{"formula": "Ru", "sg": "P63/mmc", "case": "decohesion at a (0001) layer of osmium atoms substituting for ruthenium, osmium sheet concentration 3.95/nm², equivalent to 1 in every 4 primitive planar cells, neutral supercell, split at an interlayer distance of 2.13 Å and then relaxed, Os on the exposed face", "xc": "r²SCAN", "Bader charge of Os [e]": -0.18, "shortest Os-Ru distance [Å]": 2.562, "height of Os above the outermost host atom [Å]": -0.03}
{"formula": "the reaction CH3NH2* → CH3* + NH2* on Mo/Si-terminated tetragonal MoSi2(110)", "xc": "optB88-vdW//rev-vdW-DF2", "remark": "the same calculation in rev-vdW-DF2 missed its lab check", "activation barrier from the adsorbed reactant [eV]": 2.28, "energy of the transition state relative to the gas-phase reactant [eV]": 0.90}
{"formula": "the first transition state in the aqueous cleavage of the Si-N bond of Si(OSi(OH)3)(OH)2-NHSiH3 (a cluster model of nitride with silica on it) by HF with H3PO4", "case": "3 further explicit waters, etchant at 1 mol/L, its parts already together, associative path; at this point: Si-F forms", "xc": "B3LYP-D4/C-PCM", "Si-N distance (bond to the leaving group) [Å]": 1.863, "magnitude of the imaginary frequency [cm-1]": 150, "Si-F distance (forming bond) [Å]": 2.405, "angle between the forming bond and the bond to the leaving group [degrees]": 172}
{"formula": "a single Cr adatom at a close-packed step of Cu(100)", "xc": "r2SCAN+rVV10", "distance to the nearest Cu atom (at the step's foot) [Å]": 2.57, "Bader charge (at the step's foot) [e]": 0.57, "magnitude of its Hirshfeld spin moment (at the step's foot) [μB]": 4.37}
{"formula": "galena (PbS)", "sg": "Fm-3m", "case": "P on S's site", "xc": "HSE06", "distance from the P atom to its nearest neighbour, Pb (charge -1) [Å]": 2.86, "displacement of the P atom from the lattice site (charge -1) [Å]": 0.01}
{"formula": "polar orthorhombic (Pca21) ZrO2 with Al on 6.25% of the cation sites and H on 3.12% of the anion sites", "case": "stress-free, one quasi-random Zr30Al2O62H2 cell", "xc": "HSE06", "remark": "not checked against measurements", "lattice constant a [Å]": 5.267, "lattice constant b [Å]": 5.029, "lattice constant c [Å]": 5.045}
{"formula": "Zn adatom on a freestanding 2H-MoS2 monolayer", "xc": "HSE06", "remark": "such sites, shapes and spins missed their lab check", "net spin moment (charge +1) [μB]": 1, "distance from the Zn atom to its nearest neighbour, S (charge +1) [Å]": 2.55, "height of the Zn atom above the sheet's outer atomic plane (charge +1) [Å]": 1.78, "Bader charge of the Zn atom (charge +1) [e]": 0.67, "net spin moment (charge 0) [μB]": 0.0, "distance from the Zn atom to its nearest neighbour, S (charge 0) [Å]": 3.91}
{"formula": "intermediate formed when TiF4 undergoes gas-phase ligand exchange with Ga(CH3)3 to yield Ti(CH3)F3 and Ga(CH3)2F", "case": "in the singlet state, with the new bonds and those yet to be cleaved", "xc": "PBE0-D3(BJ)//ωB97X-D3(BJ)", "remark": "not checked against measurements", "enthalpy at 298 K relative to the separated reactants [kJ/mol]": 2.5}
{"formula": "a bilayer of GaSe-type Ga2SSe (Se-Ga-Ga-S from the bottom) on GaSe sliding from AbbA BccB to AbbA CaaC stacking", "case": "sites lettered from the bottom, anions in capitals, strained to a common lattice", "xc": "r2SCAN+rVV10", "remark": "not checked against measurements", "interlayer binding energy (in AbbA CaaC stacking) [meV/Å²]": 14.97, "sliding barrier (out of AbbA CaaC stacking) [meV per unit cell]": 13.01, "sliding barrier per area (out of AbbA CaaC stacking) [meV/Å²]": 1.093, "sliding barrier (out of AbbA BccB stacking) [meV per unit cell]": 12.74}
{"formula": "monoclinic HfO2", "case": "copper–barium defect pair (Cu_i–Ba_Hf), charge +1, spin 1, about C1 symmetry, nucleus: O with 1 Cu at 1.93 Å and 3 Hf at 2.12 to 2.19 Å, 1.93 Å from the atom with the most spin", "xc": "HSE06", "net p spin on the atom (in its PAW sphere) [electrons]": 0.083}
{"formula": "HCOOH* dissociation to HCOO* + H* on CO/Ir(111) with 7.8 CO species/nm²", "case": "slab area 1.03 × 10⁻¹⁴ cm² per cell", "xc": "optB88-vdW//rev-vdW-DF2", "remark": "the same calculation in rev-vdW-DF2 missed its lab check on clean surfaces' barriers; the layer rearranges into a higher form than its reference, and a lower one may exist; any barrier to entering the layer is left out", "energy of the transition state relative to the gas-phase reactant [eV]": -0.10}
{"formula": "Hf(CpH) adsorbed on Hf/N-terminated HfN(100)", "xc": "optB88-vdW//rev-vdW-DF2", "remark": "the same calculation in rev-vdW-DF2 missed its lab check; some starts fell apart, so it may be short-lived", "formation energy (against Hf(s), CH4(g) and H2(g)) [eV]": 5.35}
{"formula": "Si monovacancy in the vicinity of the Si0.5Ge0.5(001)/SiO2 interface with Si0.5Ge0.5 biaxially strained to the Si lattice parameter", "case": "depth in Si0.5Ge0.5 = 7.9 Å relative to interface 1, first-shell neighbours 2×Ge, 2×Si", "xc": "HSE06", "remark": "one site in one model; this method missed its lab check", "vertical level above valence band of Si0.5Ge0.5 (charge 0 to -1) [eV]": 0.41, "relaxation energy after the vertical transition (charge 0 to -1) [eV]": 0.16, "vertical level above valence band of Si0.5Ge0.5 (charge -1 to 0) [eV]": 0.09, "relaxation energy after the vertical transition (charge -1 to 0) [eV]": 0.16, "mass-weighted displacement ΔQ between the charge states (0/-1) [amu^½ Å]": 2.6}
{"formula": "a shorted capacitor of polar (Pca21) Hf0.5Zr0.5O2 (001) between Ta-ended TaN(111) electrodes", "case": "8 cation planes thick, ordered alloy, rock-salt TaN strained to fit the film, abrupt single-domain model, polarization counted from cubic fluorite, with 1/2 O added for each outermost cation at its top interface", "xc": "RPBE on r2SCAN+rVV10 geometries", "remark": "not checked against measurements; an electrode reconstructed", "difference between the polarities in the two interfaces' mean electron barrier (polarized up minus down) [eV]": -0.16, "energy difference between the polarities (polarized up minus down) [J/m²]": 0.30}
{"formula": "Cl on O's site in amorphous In-Ga-Zn oxide (In:Ga:Zn = 1:1:4)", "case": "mean over sites", "xc": "HISS", "remark": "a learned potential made the glass; not checked against measurements; the sites that gave a value needn't be typical", "Fermi level, counted upwards from the conduction band minimum, at which the ion takes two electrons and parts into a neutral O vacancy and a distant ion (charge +1) [eV]": 0.08}
{"formula": "amorphous multicomponent oxide with In, Ga and Zn cations in a mole ratio of 1:4:1", "case": "O atom (bonded to 1 In and 2 Ga; 3.46 Å from the defect) at an O vacancy holding one H (charge -1; as H on metal; the missing O was bonded to 2 Ga and 1 Zn; nearest metals Ga at 1.3 Å, Ga at 1.7 Å, Zn at 2.1 Å, Ga at 3.0 Å and Ga at 3.5 Å)", "xc": "r²SCAN", "remark": "such values missed their lab check; a learned potential made the glass; metals trap two of the electrons, and in HSE06 such forms are almost never as stable as charge +1", "quadrupole coupling C_Q of ¹⁷O [MHz]": 5.27, "field-gradient asymmetry η": 0.17}
{"formula": "P on Si's site near the interface of SiO2 on the polar faces of 4H-SiC", "case": "0.8 Å into the 4H-SiC from interface 1, the Si face, (0001), of 4H-SiC against SiO2", "xc": "HISS", "remark": "one site in one model; a metastable level in HSE06; the same calculation in HSE06 missed its lab check", "transition level above valence band of 4H-SiC (+1/0) [eV]": 3.55, "transition level above valence band of 4H-SiC (0/-1) [eV]": 2.92}
{"formula": "amorphous form of Ga2O3", "case": "O atom (bonded to 3 Ga; 2.50 Å from the defect) at interstitial H (charge -1; as a hydroxyl; nearest metals Ga at 2.4 Å, Ga at 2.4 Å, Ga at 2.5 Å, Ga at 3.0 Å and Ga at 3.2 Å)", "xc": "r²SCAN", "remark": "such values missed their lab check; a learned potential made the glass; metals trap two of the electrons", "quadrupole coupling C_Q of ¹⁷O [MHz]": 4.03, "field-gradient asymmetry η": 0.15}
{"formula": "N-modified Mo(110) (1.2 N nm⁻² added to the bare surface)", "case": "recoil ejection of Mo from the surface, Mo launched straight out along the surface normal, E_recoil = 9.643 eV, 10×Mo-Mo + 1×Mo-N bonds, 1.10 Å under the highest atom, A = 0.84 nm², T = 0 K, one run", "xc": "r2SCAN molecular dynamics", "gain in potential energy (at 109.72 fs) [eV]": 6.98, "gain in potential energy (at 137.79 fs) [eV]": 7.72, "gain in potential energy (at 177.09 fs) [eV]": 7.94, "gain in potential energy (at 233.23 fs) [eV]": 7.99}
{"formula": "dissociation of adsorbed SiH2I2 into SiHI2* and H* on Si-terminated CoSi2(111) bearing 3.6 CO per nm²", "case": "slab area 1.12 × 10⁻¹⁴ cm² per cell", "xc": "r2SCAN+rVV10//rev-vdW-DF2", "remark": "not checked against measurements", "reaction energy (each species adsorbed separately) [eV]": -0.80}
{"formula": "H-transfer step from adsorbed CH3C(CH2)NH2 to the Pt(111) surface, CH3C(CH2)NH2* → CH3C(CH)NH2* + H*", "xc": "r2SCAN+rVV10//rev-vdW-DF2", "remark": "not checked against measurements", "reaction energy (each species adsorbed separately) [eV]": 0.05}
{"formula": "non-crystalline Si3N4 with surface concentrations [NH2] = 4.3 nm⁻² and [NH] = 4.3 nm⁻²", "case": "etch step (*N)SiF3 + H2O(g) → *NH + SiF3(OH)(g) (H2O breaking the last Si-N back bond; once the site has reacted with 2 HF), at the Si atom initially coordinated to three F at 1.58, 1.58 and 1.58 Å and one N at 1.67 Å, breaking the 1.67 Å bond, 1.16 nm² supercell", "xc": "r2SCAN+rVV10", "remark": "one patch of a glass that a learned potential made; one site of one small amorphous model; the surface is metastable, as it has a lower form", "highest occupied level of the slab (before the step, relative to vacuum) [eV]": -5.13, "lowest unoccupied level of the slab (before the step, relative to vacuum) [eV]": -1.17}
{"formula": "reaction iPr-amd* → CH3CH(CH3)NCCH3* + CH3CH(CH3)N* on Al-terminated Ni2Al3(10-11)", "case": "iPr-amd: N,N'-diisopropylacetamidinate", "xc": "r2SCAN+rVV10//rev-vdW-DF2", "remark": "not checked against measurements", "reaction energy (each species adsorbed separately) [eV]": -0.97}
{"formula": "θ-Al2O3", "sg": "C2/m", "case": "hydrogen–vacancy defect pair (H_i–V_O), charge 0, spin 1/2, on the O site with 3 Al at a mean 1.79 Å, about Cs symmetry, nucleus: O with 4 Al at 1.80 to 1.99 Å, 1.8 Å from the atom with the most spin, mean of 2 alike", "xc": "r2SCAN on HSE06 geometries", "remark": "this charge is never the stable one", "quadrupole coupling eQVzz/h of ¹⁷O [MHz]": -0.76, "net spin on the atom (in its Voronoi cell) [electrons]": 0.041}